CrZrN2 (C2/m), spins up-up-down / DFT (r2SCAN) / D(E) averaged from about 0.4 eV below to about 0.4 eV above EF: 0.399 states/eV per atom / spin polarisation near the Fermi level: 9.45 % / maximum local spin moment: 2.740 μ_B / relative energy (ferromagnetic start = 0): 119.8 meV per Cr atom
monoclinic ordered W₀.₅Mo₀.₅P₁.₂₅As₀.₇₅ (Cm) / MS1 / D(E) averaged from about 0.4 eV below to about 0.4 eV above EF: 0.198 states/eV per atom
triclinic Cu₂C₃S₃ (P-1) / DFT (PBEsol) / D(E) averaged from about 0.4 eV below to about 0.4 eV above EF: 0.221 states/eV per atom
trigonal VTi₃C₂P₂ (P-3m1) / DFT (PBEsol) / D(E) averaged from about 0.4 eV below to about 0.4 eV above EF: 0.440 states/eV per atom / Hill shear modulus: 118.0 GPa / VRH-averaged elastic modulus E: 298.3 GPa / highest Γ-point phonon frequency of the simulation cell: 618.2 1/cm / energy difference ΔE with respect to the P3m1 ordered configuration: -0.569 meV/atom / Poisson's ratio (Hill): 0.264
orthorhombic Ga₄Ag₃PdSrBa (I2₁2₁2₁), +1.5% [001] uniaxial strain / DFT (r2SCAN) / D(E) averaged from about 0.4 eV below to about 0.4 eV above EF: 0.509 states/eV per atom / strain energy Es: 0.208 meV/atom / stress along the uniaxial loading direction (positive for tension): 0.320 GPa
V3Co4Ge2Si2 (Immm) / hybrid DFT (HSE06) / D(E) averaged from about 0.4 eV below to about 0.4 eV above EF: 0.444 states/eV per atom
orthorhombic PbPd (Pnma) / AM05 / D(E) averaged from about 0.4 eV below to about 0.4 eV above EF: 0.368 states/eV per atom
cubic Ir₃Fe (Pm-3m), -0.8% [001] uniaxial strain / PBEsol+SOC / D(E) averaged from about 0.4 eV below to about 0.4 eV above EF: 1.093 states/eV per atom / maximum local spin moment: 2.217 μ_B / largest orbital moment magnitude on any atom: 0.100 μ_B
VSn3Se8 (P-3m1), -2.25% biaxial strain in the (0001) plane, other dimensions held / r²SCAN+D3(BJ) / D(E) averaged from about 0.4 eV below to about 0.4 eV above EF: 0.271 states/eV per atom / spin polarisation near the Fermi level: 66.63 % / maximum local spin moment: 1.561 μ_B
hexagonal Co₆TiGe₆ (P6/mmm) / vdW-DF / D(E) averaged from about 0.4 eV below to about 0.4 eV above EF: 0.932 states/eV per atom
orthorhombic Ni₃CoPd₂Ir₂Si₄ (Fmm2), +0.75% shear deformation between [010] and [100] / hybrid DFT (HSE06) / D(E) averaged from about 0.4 eV below to about 0.4 eV above EF: 0.318 states/eV per atom / strain energy Es: 0.237 meV/atom / shear component of the stress tensor: 0.823 GPa
CrRu2Ni9 (P4/mmm) / DFT (r2SCAN) / D(E) averaged from about 0.4 eV below to about 0.4 eV above EF: 0.912 states/eV per atom / spin polarisation near the Fermi level: -21.68 % / Hill shear modulus: 98.33 GPa / VRH-averaged elastic modulus E: 254.0 GPa / c11: 284.9 GPa / c12: 157.7 GPa
hexagonal GaMn₆ZrSi₅ (P-6m2) / optPBE-vdW / D(E) averaged from about 0.4 eV below to about 0.4 eV above EF: 0.734 states/eV per atom / spin polarisation near the Fermi level: 27.94 % / maximum local spin moment: 1.765 μ_B
W2MoReSe8 (Imm2), +2% biaxial strain in the (010) plane / optB88-vdW / D(E) averaged from about 0.4 eV below to about 0.4 eV above EF: 0.275 states/eV per atom
lacunar spinel GaNb₄S₈, under an applied pressure of 8 GPa / hybrid DFT (HSE06) / D(E) averaged from about 0.4 eV below to about 0.4 eV above EF: 0.377 states/eV per atom
trigonal ordered PtSe₁.₂Te₀.₈ (P-3m1) / EV93 / D(E) averaged from about 0.4 eV below to about 0.4 eV above EF: 0.352 states/eV per atom
Ru5Rh (C2/m) / WC / D(E) averaged from about 0.4 eV below to about 0.4 eV above EF: 0.889 states/eV per atom
Nb15Co (Cmmm) / DFT (r2SCAN) / D(E) averaged from about 0.4 eV below to about 0.4 eV above EF: 1.141 states/eV per atom
Ti8CuPdZn2 (I4/mmm) / hybrid DFT (HSE06) / D(E) averaged from about 0.4 eV below to about 0.4 eV above EF: 0.458 states/eV per atom
Co₆Nb₇ μ phase, under an applied pressure of 4 GPa / BEEF-vdW / D(E) averaged from about 0.4 eV below to about 0.4 eV above EF: 1.074 states/eV per atom
orthorhombic MoIrO₅ (Pmma) / DFT (r2SCAN) / D(E) averaged from about 0.4 eV below to about 0.4 eV above EF: 0.333 states/eV per atom
orthorhombic TiWNb₂O₈ (Cmmm) / PBEsol+SOC / D(E) averaged from about 0.4 eV below to about 0.4 eV above EF: 0.431 states/eV per atom
CoPt4 (I4/mmm), spins alternating (001) planes / LDA+SOC / D(E) averaged from about 0.4 eV below to about 0.4 eV above EF: 1.295 states/eV per atom / maximum local spin moment: 1.786 μ_B / largest orbital moment magnitude on any atom: 0.065 μ_B
monoclinic Sc₄AsTeSeS (P2/m) / hybrid DFT (HSE06) / D(E) averaged from about 0.4 eV below to about 0.4 eV above EF: 0.365 states/eV per atom